Computed values

Formula	Symmetry	Case	Theory	Remark	E_vac − E_VBM [eV]
Al5P4As	I-4	(100) surface, 8.8 Å film	HSE06 hybrid DFT	-	5.65
silicon phosphide	-	neutral Si-on-P antisite (Si_P) (site 3 of 3) in a sheet, cell size N_atoms = 36	DFT (PBEsol)	doubtful	5.45